First-principles data

With r2SCAN meta-GGA, we obtain for a Zn atom (bonded to 5 O; 2.63 Å from the defect) at interstitial H (charge -1; as a hydroxyl; nearest metals Ga at 2.4 Å, Ga at 2.6 Å, Zn at 2.6 Å, In at 2.7 Å and In at 2.8 Å) in amorphous InGaZnO_x (In/Ga/Zn molar ratio 5/1/3) (remark: such values missed their lab check; a learned potential made the glass; it may ionize in a larger cell; metals trap two of the electrons, and in HSE06 such forms are almost never as stable as charge +1; includes a lasting rearrangement of the glass) a ⁶⁷Zn quadrupolar coupling constant C_Q of -11.5 MHz and an electric-field-gradient (EFG) asymmetry η of 0.34.
With scalar-relativistic MP2, we obtain for an isolated Sc⁰–Co⁰ atom pair (lowest electronic state found, relative to the separate atoms) (remark: not checked against measurements) a pair potential V(r) at r = 0.5 Å of 1046.5 eV, a pair potential V(r) at r = 0.6 Å of 534.1 eV, a pair potential V(r) at r = 0.7 Å of 282.3 eV, a pair potential V(r) at r = 0.8 Å of 156.4 eV, a pair potential V(r) at r = 0.9 Å of 89.06 eV and a pair potential V(r) at r = 1 Å of 49.82 eV.
Calculations on interstitial O in amorphous In-Ga oxide (In:Ga = 1:2) (at a site where it rests at charge 0 as a peroxide ion, with O bonded to Ga at 1.95 Å, In at 2.25 Å, and O bonded to Ga at 1.97 Å, In at 2.30 Å, Fermi level at the conduction band minimum, against ½O2) with HSE06 hybrid DFT (remark: a learned potential made the glass; not checked against measurements, and a related check on crystals missed; one site in one model) yield a formation energy of the defect in the 0 charge state of 0.99 eV.
With transition-state theory on optB88-vdW//r²SCAN+rVV10, we obtain for the reaction C5H13O3Si* + H2O → C5H14O3Si + OH* at a full inhibitor layer of trimethoxy(propyl)silane (bound by Si(nPr)(OMe)3 + H* → SiC5H13O2* + CH4O; 2.0 per nm²) on amorphous TiO2 surface with an OH density of 4.1 nm⁻² (1.46 nm² cell, gas at 10 Pa) (remark: r2SCAN+rVV10 missed its lab check on layers' densities and losses; one patch of a glass that a learned potential made; the reference surface relaxed to a lower form; with estimated vibrations) an Ea(from adsorbed state, 250 °C) in the Arrhenius rate law of 1.17 eV, a log10 of the surface reaction rate constant relative to the adsorbed state, k in s⁻¹, T = 250 °C of 1.4, a decadic logarithm of the reverse reaction rate constant, k in s⁻¹, at 250 °C of 10.7, an activation energy from the local Arrhenius slope for gaseous product desorption at 250 °C of 1.29 eV, a base-10 logarithm of the product desorption rate constant in s⁻¹ at 250 °C of 7.1 and a log10 γ (γ = reaction probability per collision) at 250 °C of -11.4.